First-principles data

HSE06 hybrid DFT run on Ga dangling bond (backed by three N) with added H near the interface of SiO2 on GaN(1-100), 0.6 angstroms inside the GaN from interface 1 (remark: one site in one model; a lower structure may be missing; not checked against measurements) finished: binding energy (positive if bound) relative to interstitial H 5.7 Å into the GaN (Fermi level at the CBM of GaN) = 2.73 eV